DFT results

With r2SCAN, we obtain for Hf3Nb2O10 in R-3m, #166 (remark: doubtful: the average over energy may be far from the value at the Fermi level itself, and can even change the other way) a density of states within about 0.4 eV of the Fermi level of 0.623 states/eV per atom. Calculations on Ti2TaMoGeSi in Pm, #6 with SCAN yield a density of states within about 0.4 eV of the Fermi level of 0.648 states/eV per atom. With N12, we obtain for Hf4Se7Te in P3m1 a density of states within about 0.4 eV of the Fermi level of 0.189 states/eV per atom. Calculations on AgMnBi in P4/nmm, #129 with r2SCAN yield a density of states within about 0.4 eV of the Fermi level of 0.315 states/eV per atom and a largest spin moment on one atom of 3.973 μB. With r²SCAN+rVV10, we obtain for HfCo6Ge6 in P6/mmm, #191 a density of states within about 0.4 eV of the Fermi level of 0.567 states/eV per atom. With HSE06, we obtain for ordered ScAs0.125P0.375Sb0.5 in I4/mmm, #139 a density of states within about 0.4 eV of the Fermi level of 0.100 states/eV per atom. With LDA, we obtain for HfVTi3S10 in P3m1, #156 (remark: doubtful: the average over energy may be far from the value at the Fermi level itself, and can even change the other way) a density of states within about 0.4 eV of the Fermi level of 0.350 states/eV per atom. With HSE06, we obtain for TiCo6Si5 in Cmmm, #65 (at a pressure of 6 GPa) a density of states within about 0.4 eV of the Fermi level of 0.151 states/eV per atom, a spin polarisation near the Fermi level of 98.49 % and a largest spin moment on one atom of 1.210 μB. Calculations on Hf2ZrVSe8 in C2/m with r²SCAN+rVV10 yield a density of states within about 0.4 eV of the Fermi level of 0.299 states/eV per atom, a spin polarisation near the Fermi level of 66.91 % and a largest spin moment on one atom of 1.457 μB. With r2SCAN, we obtain for GdCoPbSi2 in Fmm2, #42 a density of states within about 0.4 eV of the Fermi level of 0.365 states/eV per atom, a spin polarisation near the Fermi level of -1.87 % and a largest spin moment on one atom of 6.798 μB. Calculations on Mg4Pd6SnPb in C2/m, #12 with r²SCAN+rVV10 yield a density of states within about 0.4 eV of the Fermi level of 0.344 states/eV per atom. Calculations on NbW3Se5Te3 in P3m1, #156 (-1.5% uniaxial strain parallel to [0001]) with HSE06 yield a density of states within about 0.4 eV of the Fermi level of 0.194 states/eV per atom. With optPBE-vdW, we obtain for CoIn3 in P42/mnm (+0.75% uniaxial strain along [110]) (remark: doubtful: the average over energy may be far from the value at the Fermi level itself, and can even change the other way) a density of states within about 0.4 eV of the Fermi level of 0.461 states/eV per atom. With LDA, we obtain for Ag5Al6 in Immm, #71 a density of states within about 0.4 eV of the Fermi level of 0.340 states/eV per atom. Calculations on Mn5B2 in C2/c, #15 (+1% uniaxial strain parallel to [010]) with PBEsol yield a density of states within about 0.4 eV of the Fermi level of 1.086 states/eV per atom, a spin polarisation near the Fermi level of 8.30 %, a largest spin moment on one atom of 1.054 μB, an energy relative to the unstrained cell of 0.748 meV/atom and a uniaxial stress, positive in tension of 2.699 GPa. With PBEsol, we obtain for U2Mn3Si in P6_3/mmc, #194 (remark: doubtful) a density of states within about 0.4 eV of the Fermi level of 1.569 states/eV per atom, a spin polarisation near the Fermi level of -2.63 % and a largest spin moment on one atom of 1.184 μB. Calculations on NbS2 in P63/mmc (-2% uniaxial strain along [11-20]) with r²SCAN+D3(BJ) yield a density of states within about 0.4 eV of the Fermi level of 0.562 states/eV per atom, an energy relative to the unstrained cell of 3.862 meV/atom and a uniaxial stress, positive in tension of -3.472 GPa. Calculations on GeSi4C2 in R3m, #160 ((0001) plane strained biaxially by +0.5%) with r2SCAN yield a density of states within about 0.4 eV of the Fermi level of 0.151 states/eV per atom, an energy relative to the unstrained cell of 0.475 meV/atom and a mean in-plane stress, positive in tension of 0.994 GPa. Calculations on Ba3La6CoCu2 in P-31c, #163 with r²SCAN+rVV10 yield a density of states within about 0.4 eV of the Fermi level of 1.442 states/eV per atom and an energy relative to the P-31m order with 67% unlike pairs of -4.108 meV/atom. With optB88-vdW, we obtain for Mo3Pt12Al in P4/mmm (on the lattice of Cr3Pt12Al) a density of states within about 0.4 eV of the Fermi level of 0.946 states/eV per atom, a spin polarisation near the Fermi level of 11.95 % and a largest spin moment on one atom of 1.295 μB. With PBEsol, we obtain for BaPdSn2 in Pnma, #62 a density of states within about 0.4 eV of the Fermi level of 0.435 states/eV per atom. Calculations on Fe6Co3PdNi2 in P4/mmm with HSE06 yield a density of states within about 0.4 eV of the Fermi level of 0.276 states/eV per atom, a spin polarisation near the Fermi level of -23.22 % and a largest spin moment on one atom of 3.370 μB. With BEEF-vdW, we obtain for Mn2Co3Ge in P63/mmc a density of states within about 0.4 eV of the Fermi level of 1.058 states/eV per atom, a spin polarisation near the Fermi level of -47.17 % and a largest spin moment on one atom of 3.363 μB. With r2SCAN, we obtain for Cu4Al in P213 (+2% biaxial strain in the (001) plane) (remark: doubtful) a density of states within about 0.4 eV of the Fermi level of 0.277 states/eV per atom and an energy relative to the unstrained cell of 4.855 meV/atom.